Computed values

r2SCAN run on Na2RuO4 in P21/c, no. 14 finished: net spin moment = 0.00 Bohr magnetons per atom
r2SCAN run on Fe5Ir in P4/mmm, no. 123 finished: net spin moment = 2.46 Bohr magnetons per atom
r2SCAN run on Ti3Nb3Si2 in R32, no. 155 finished: net spin moment = 0.13 Bohr magnetons per atom
r²SCAN+rVV10 run on La12Co5S in C2/m finished: net spin moment = 0.00 Bohr magnetons per atom
r²SCAN+rVV10 run on Tl3Np3PuSe8 in R-3m, no. 166 finished: net spin moment = 1.07 Bohr magnetons per atom
r2SCAN run on Rb5CdF8 in I-4, no. 82 finished: net spin moment = 0.07 Bohr magnetons per atom
r2SCAN run on BaCu4O4 in P4/nbm finished: net spin moment = 0.22 Bohr magnetons per atom
r2SCAN run on MgCo4Ga11 in P2/m finished: net spin moment = 0.00 Bohr magnetons per atom